DFT results

When LuSr2AsO6 in No. 225 is calculated with DFT-r2SCAN, the mean high-frequency relative permittivity is 3.871, the directionally averaged long-wavelength refractive index is 1.968 and the n_e − n_o is 0.000.
We ran DFT-r2SCAN on R-Nb2O5 in C2/m (-3% uniaxial strain along [001]) and found that its mean high-frequency relative permittivity is 5.104 and its directionally averaged long-wavelength refractive index is 2.259. Measurements on unstrained Nb2O5 (B, C2/c) find a refractive index of 2.64 (at 632.8 nm).
We ran DFT-PBEsol on ZnHfF6 (zinc hafnium fluoride) in No. 148 and found that its mean high-frequency relative permittivity is 2.206, its directionally averaged long-wavelength refractive index is 1.485 and its n_e − n_o is 0.001.
When TiLuNO2 in No. 24 is calculated with DFT-PBEsol, the mean high-frequency relative permittivity is 8.042 and the directionally averaged long-wavelength refractive index is 2.836.
When chalcopyrite MgSiAs2 is calculated with DFT (LDA) (remark: doubtful), the mean high-frequency relative permittivity is 10.34 and the directionally averaged long-wavelength refractive index is 3.216.
When the Li-Nb-Rh-In compound LiNbRhIn in No. 216 is calculated with DFT-PBEsol (remark: doubtful), the mean high-frequency relative permittivity is 26.85 and the directionally averaged long-wavelength refractive index is 5.182.
When ScBiSe3 (scandium bismuth selenide) in No. 11 is calculated with DFT-PBEsol (remark: doubtful), the mean high-frequency relative permittivity is 12.02 and the directionally averaged long-wavelength refractive index is 3.466.
We ran DFT-PBEsol on CdNa2SiSeTe3 in No. 8 (remark: doubtful) and found that its mean high-frequency relative permittivity is 7.086 and its directionally averaged long-wavelength refractive index is 2.662.
We ran r²SCAN+D3(BJ)-ATM on Ca2MgCdO4 (calcium magnesium cadmium oxide) in No. 65 and found that its mean high-frequency relative permittivity is 3.949 and its directionally averaged long-wavelength refractive index is 1.987.
When CuLi4NBrCl in No. 44 ((010) plane strained biaxially by -1%) is calculated with DFT-PBEsol (remark: doubtful), the mean high-frequency relative permittivity is 4.807 and the directionally averaged long-wavelength refractive index is 2.193.
We ran r²SCAN+D3(BJ)-ATM on TiBaP2S8 in No. 147 ((0001)-plane biaxial strain: +4.5%, cell clamped out of plane) (remark: doubtful) and found that its mean high-frequency relative permittivity is 8.291 and its directionally averaged long-wavelength refractive index is 2.879.
We ran r²SCAN+D4 on BaAlGaO4 (barium aluminum gallium oxide) in No. 9 and found that its mean high-frequency relative permittivity is 3.027 and its directionally averaged long-wavelength refractive index is 1.740.
When orthorhombic BaSi2 in Pnma (-1% uniaxial strain along [010]) is calculated with DFT-PBEsol (remark: doubtful), the mean high-frequency relative permittivity is 14.17 and the directionally averaged long-wavelength refractive index is 3.764.
When TlCuAgInCl6 in R3 is calculated with EV93, the mean high-frequency relative permittivity is 3.438 and the directionally averaged long-wavelength refractive index is 1.854.
When ZnRb2GeTe4 in No. 121 is calculated with DFT-PBEsol (remark: doubtful), the mean high-frequency relative permittivity is 8.195 and the directionally averaged long-wavelength refractive index is 2.863.
When Li3ClIBr in No. 9 is calculated with DFT-PBEsol, the mean high-frequency relative permittivity is 2.964 and the directionally averaged long-wavelength refractive index is 1.722.